{"formula": "Sr2MnMoO6", "sg": "I4/m", "xc": "MS0", "remark": "doubtful", "net magnetic moment [μB per atom]": 0.10}
{"formula": "AlCuF6", "sg": "R-3", "xc": "DFT-HSE06", "net magnetic moment [μB per atom]": 0.25}